NaLiSiF<sub>6</sub> [#149] by an optimally tuned hybrid => calculated VBM–CBM gap 14.2 eV
DyPd2Sb [Fm-3m] by DFT-PBE (remark: 4f moments left out) => total magnetic moment per atom 0.0 Bohr magnetons per atom
RbTlTe<sub>2</sub> [#140] by r2SCAN+rVV10 => shear modulus 12 GPa, Young modulus 30 GPa
NbOs<sub>2</sub>Ir [#63], without spin polarization by DFT (r2SCAN) => volume per atom 15 Å^3/atom
Ba2Mg4PtHg3 [P4mm] by DFT (r2SCAN) => total magnetic moment per atom 0.0 Bohr magnetons per atom
CdInBr<sub>3</sub> [#63] by r2SCAN+rVV10 => total magnetic moment per atom 0.0 Bohr magnetons per atom
Ag2CdSnSe4 [I-4] by r2SCAN+rVV10 => ΔH<sub>f</sub> -0.4 eV per atom; vs experiment: Ag2CdSnSe4 (orthorhombic, Cmc21): formation enthalpy = -300.8 kJ/mol (298 K, EMF)
YCdSn [#194] by DFT (r2SCAN) => shear modulus 35 GPa, Young modulus 89 GPa
Li2MgSnS4 [I-4] by DFT (r2SCAN) => calculated VBM–CBM gap 3.0 eV
Tl<sub>2</sub>CaO<sub>4</sub> [#63] by DFT (r2SCAN) => ΔH<sub>f</sub> -1.5 eV per atom
thallium(III) sulfide [#36] by hybrid DFT (HSE06) => calculated VBM–CBM gap 1.3 eV
boron oxide [#118] by hybrid DFT (HSE06) => calculated VBM–CBM gap 7.0 eV; vs experiment: B2O3 (α, hexagonal, P3121): band gap = 9.0 eV
Li<sub>2</sub>CrO<sub>3</sub> [#8] by r2SCAN+U => volume per atom 8 Å^3/atom
VMnNi<sub>6</sub> [#123] by r2SCAN+rVV10 => E<sub>FM</sub> − E<sub>min</sub> (minimum over collinear and non-collinear orders) 0.0 meV per magnetic atom
ScMgAu [#189] by DFT (r2SCAN) => calculated VBM–CBM gap 0.0 eV
tetragonal thallium monoselenide [#140] by hybrid DFT (HSE06) => calculated VBM–CBM gap 0.9 eV; vs experiment: band gap = 0.74 eV (298 K)
LiSn<sub>3</sub> [#221] by DFT (r2SCAN) => theoretical density 6.13 g/cm³, E<sub>compound</sub> − E<sub>competing</sub> phases 110 meV per atom, E<sub>coh</sub> 2.89 eV per atom, electronic DOS g(E<sub>F</sub>) 0.49 per eV per atom
cesium hexafluoromanganate(IV) [#225] by r2SCAN+rVV10 => ΔH<sub>f</sub> -3.1 eV per atom
GdBrF [#160] by r2SCAN+rVV10 (remark: the magnetic order is undecided) => maximum local magnetic moment 7.13 μB, J<sub>s</sub> 1.41 T, energy change from FM to the most stable non-FM ordering -0.1 meV per magnetic atom
Be<sub>2</sub>Fe(PO<sub>4</sub>)<sub>2</sub> [#147] by r2SCAN+U => ΔH<sub>f</sub> -2.6 eV per atom
AgCu2O4 [Pnnm] by DFT-PBE => theoretical density 5.48 g/cm³, E<sub>compound</sub> − E<sub>competing</sub> phases 61 meV per atom, E<sub>coh</sub> 3.47 eV per atom, electronic DOS g(E<sub>F</sub>) 0.54 per eV per atom
FeSbSe<sub>3</sub> [#160] by r2SCAN+rVV10 => total magnetic moment per atom 0.0 Bohr magnetons per atom
Si<sub>3</sub>As<sub>4</sub>S<sub>12</sub> [#215] by DFT (r2SCAN) => ΔH<sub>f</sub> -0.2 eV per atom
BaLaCo<sub>2</sub>O<sub>5</sub> [#123] by DFT (r2SCAN) => theoretical density 6.59 g/cm³, E<sub>coh</sub> 5.60 eV per atom